{"compound": "gas-phase dissociative ionization e⁻ + InHEt → InEt⁺ + H + 2 e⁻", "method": "ωB97M-V//ωB97X-D3(BJ)", "remark": "not checked against measurements", "reaction threshold energy from thermochemistry at 0 K [eV]": 8.43}
{"compound": "electron-impact ion-pair formation of Cl⁺ and F⁻ from gas-phase ClF", "method": "B2GP-PLYP-D3(BJ)//ωB97X-D3(BJ)", "remark": "not checked against measurements", "reaction threshold energy from thermochemistry at 0 K [eV]": 11.96}
{"compound": "dissociative ionization of gaseous RuI₂(CO)₄ into RuI(CO)₄ + I⁺ + 2 e⁻ by electron impact", "method": "r2SCAN-D4//ωB97X-D3(BJ)", "remark": "not checked against measurements; includes a large, rough spin-orbit shift", "reaction threshold energy from thermochemistry at 0 K [eV]": 12.44}
{"compound": "gas-phase negative ion formation via e⁻ + CHFBr₂ → CHFBr + Br⁻", "method": "r2SCAN-D4//ωB97X-D3(BJ)", "remark": "not checked against measurements", "reaction threshold energy from thermochemistry at 0 K [eV]": -0.67}
{"compound": "e + CF₃I → F + CF₂I+ + 2e (dissociative ionization, gas phase)", "method": "PBE0-D3(BJ)//ωB97X-D3(BJ)", "reaction threshold energy from thermochemistry at 0 K [eV]": 13.13}
{"compound": "the gas-phase dissociative ionization e⁻ + RhI(CO)2 → Rh(CO)2 + I⁺ + 2 e⁻", "method": "CCSD(T)//ωB97X-D3(BJ)", "remark": "not checked against measurements; includes a large, rough spin-orbit shift", "reaction threshold energy from thermochemistry at 0 K [eV]": 12.95}
{"compound": "electron-induced dipolar dissociation of gaseous GeF₃Cl into F⁻ and GeF₂Cl⁺", "method": "r2SCAN-D4//ωB97X-D3(BJ)", "remark": "not checked against measurements", "reaction threshold energy from thermochemistry at 0 K [eV]": 11.35}
{"compound": "gas-phase dissociative electron attachment e⁻ + Hf(NH2)(NMe2) → Hf(NH2) + NMe2⁻", "method": "B2GP-PLYP-D3(BJ)//ωB97X-D3(BJ)", "remark": "not checked against measurements", "reaction threshold energy from thermochemistry at 0 K [eV]": 3.61}
{"compound": "gas-phase dissociative ionization e⁻ + ZrCl3(NEt2) → ZrCl3 + NEt2⁺ (rearranged) + 2 e⁻", "method": "ωB97M-V//ωB97X-D3(BJ)", "remark": "not checked against measurements", "reaction threshold energy from thermochemistry at 0 K [eV]": 8.93}
{"compound": "GeCl(OH)⁻ + Cl dissociation channel of electron attachment to an isolated GeCl₂(OH) molecule", "method": "PBE0-D3(BJ)//ωB97X-D3(BJ)", "remark": "not checked against measurements", "reaction threshold energy from thermochemistry at 0 K [eV]": 1.10}
{"compound": "electron-induced dipolar dissociation of gaseous CoOBr into Br⁻ and CoO⁺", "method": "CCSD(T)//ωB97X-D3(BJ)", "remark": "not checked against measurements", "reaction threshold energy from thermochemistry at 0 K [eV]": 8.87}
{"compound": "gas-phase ion-pair formation e⁻ + AlMe2(SiMe3) → AlMe2⁺ + SiMe3⁻ + e⁻", "method": "B2GP-PLYP-D3(BJ)//ωB97X-D3(BJ)", "remark": "not checked against measurements", "reaction threshold energy from thermochemistry at 0 K [eV]": 8.24}